Calculated properties

Formula, Symmetry, System, Theory, Remark, Result
RbSb₃Se₅, "P2₁/c, no. 14", -, r2SCAN+rVV10, without LO-TO splitting, ω_max(Γ) 228 cm-1
CoNaGe₂O₆, "P3̄1m, no. 162", -, r²SCAN, -, mean atomic volume 11.8 Å^3/atom
In₂BeS₄, "Fd3̄m, no. 227", -, r²SCAN, -, E_f -0.81 eV per atom
BaAl2Ge2, I4/mmm, (105) surface, GGA-PBEsol, -, vacuum work function 3.30 eV
MoOsB4, P-6m2, -, r²SCAN, -, calculated energy gap 0.00 eV
Ca2ScPt7P3, I-4m2, -, r²SCAN, -, density 11.87 g cm⁻³; signed distance to the hull of all other phases (positive above) -61 meV atom⁻¹; atomization energy per atom 5.62 eV per atom; DOS(E_F) 0.29 per eV per atom
LuScPdB₃C₃Bi, "R3, no. 146", -, r²SCAN, -, E_f -0.47 eV per atom
TiIn₂S₅, "C2/m, no. 12", -, r2SCAN+rVV10, -, net magnetic moment μ 0.00 μB/atom
Ti₄AlSi₂N₈, "R3̄m, no. 166", -, "r2SCAN, for the best-conducting or the mean polarisation", above a zero of ε1 at 1.56 eV that is too damped to count, energy of the lowest-lying plasmon mode for the most conducting or the mean polarization 12.41 eV
ordered TlIn₀.₅Ga₀.₅Te₂, "P4/nbm, no. 125", -, r2SCAN+rVV10, -, net magnetic moment μ 0.00 μB/atom
La6BiSe7, R3, -, r²SCAN, -, mean atomic volume 27.9 Å^3/atom
ZrSr₂GeO₆, "Fm3̄m, no. 225", -, "PBE0, of the electrons alone, at long wavelengths", -, birefringence δ 0.000; real part of the refractive index 1.973
Ba₃Li₄As₄, "Immm, no. 71", -, r²SCAN, -, modulus of elasticity in shear 27 GPa; elastic modulus (E) 66 GPa
LaIrAs, I41md, -, r²SCAN, -, mean interband contribution to Im ε between 800 and 2500 nm 20.2; ⟨σ_abs⟩/V over the 700–1350 nm band for a small sphere in H₂O 5.5 μm² per μm³; ⟨σ_abs⟩/V over the 400–700 nm band for a small sphere in H₂O 15.9 μm² per μm³
Nb₂Mg₃O₈, "C2/m, no. 12", -, r²SCAN, -, density 4.19 g cm⁻³; signed distance to the hull of all other phases (positive above) 47 meV atom⁻¹; atomization energy per atom 6.08 eV per atom
Li₂Si, "Pnma, no. 62", -, r²SCAN, -, mean atomic volume 14.3 Å^3/atom
HfEr₂S₅(100), "C2/m, no. 12", -, r2SCAN+rVV10, 4f levels left out, valence band maximum below the vacuum level 6.38 eV
VAcO₃, "Pm3̄m, no. 221", -, r²SCAN, -, modulus of elasticity in shear 104 GPa; elastic modulus (E) 264 GPa
Hf2TiTe2, I4/mmm, -, r2SCAN+D4, -, mean atomic volume 24.5 Å^3/atom
Al₂SrGeO₆, "R3̄, no. 148", -, r²SCAN, -, density 4.20 g cm⁻³; signed distance to the hull of all other phases (positive above) 49 meV atom⁻¹; atomization energy per atom 5.87 eV per atom
Lu3Pd7Au2, P4/mmm, -, r2SCAN+rVV10, -, net magnetic moment μ 0.00 μB/atom
AlAgTeS, "Cc, no. 9", -, r2SCAN+rVV10, -, electron density-of-states effective mass 0.18 m_e; DOS effective mass m_d* for holes 0.85 m_e; smallest vertical gap to the next band up among states near the conduction band edge 0.39 eV; m*_e along the lightest axis 0.18 m_e; m*_e along the heaviest axis 0.20 m_e; energy separation between the CBM and the opposite-spin conduction band edge 0.00 eV
ordered Ga₀.₇₅Al₀.₂₅As, "P3m1, no. 156", -, r2SCAN+rVV10, -, bulk modulus K 75 GPa
TcGe, "P2₁3, no. 198", -, r²SCAN, -, E_f -0.16 eV per atom